Computed values

amorphous Si3N4 with 4.3 NH2 and 4.3 NH per nm², reaction [C2F3O2]* + MoO2Cl2 → Cl* + [C2F3O2]MoO2Cl at a full inhibitor layer of CF3COOH (bound by CF3COOH + NH2* → C2O2F3* + NH3; 3.4 per nm²), 1.16 nm² cell | r²SCAN+rVV10 (remark: one patch of a glass that a learned potential made; the slab has a lower form) | r‡(Mo–O) for the reacting atoms 2.37 Å | r‡(Cl–Si) for the reacting atoms 2.34 Å | r‡(Mo–Cl) for the reacting atoms 2.42 Å | r‡(O–Si) for the reacting atoms 2.15 Å
amorphous Al2O3 with 7.2 OH per nm², reaction [CH3O3S]* + Mo(CO)6 → [CH3O3S]Mo(CO)5* + CO at a full inhibitor layer of methanesulfonic acid (bound by MeSO3H + OH* → CH3SO3* + H2O; 3.6 per nm²), 1.11 nm² cell | r²SCAN+rVV10 (remark: one patch of a glass that a learned potential made; the slab has a lower form) | r‡(Mo–O) for the reacting atoms 2.74 Å | r‡(Mo–C) for the reacting atoms 2.93 Å
amorphous SiO2 with 4.1 OH per nm², reaction MoF6 → MoF5* + F* at a full inhibitor layer of butylphosphonic acid (bound by BuPO3H2 + OH* → PC4H10O3* + H2O; 3.4 per nm²), less one molecule per cell,, 1.45 nm² cell | r²SCAN+rVV10 (remark: an unconfirmed saddle; one patch of a glass that a learned potential made; the slab has a lower form) | r‡(Mo–O) for the reacting atoms 2.30 Å | r‡(F–Si) for the reacting atoms 2.15 Å | r‡(Mo–F) for the reacting atoms 2.06 Å | r‡(O–Si) for the reacting atoms 1.82 Å
bare Mo(110), reaction [CHO2]* + Mo(CO)6 → [CHO2]Mo(CO)5* + CO at a full inhibitor layer of HCOOH (bound by HCOOH → CHO2* + ½ H2; 7.2 per nm²), less one molecule per cell,, 1.54 nm² cell | r²SCAN+rVV10 | r‡(Mo–O) for the reacting atoms 3.10 Å | r‡(Mo–C) for the reacting atoms 3.00 Å
amorphous HfO2 with 6.7 OH per 100 Å² of surface, reaction MoCl5 → MoCl4* + Cl* at a full inhibitor layer of (dimethylamino)trimethylsilane (bound by SiMe3(NMe2) + H* → SiC3H9* + C2H7N; 2.5 per nm²), A = 1.19 nm² per cell | r²SCAN+rVV10 (remark: one patch of a glass that a learned potential made) | r‡(Mo–O) for the reacting atoms 1.99 Å | r‡(Cl–Hf) for the reacting atoms 2.88 Å | r‡(Mo–Cl) for the reacting atoms 3.18 Å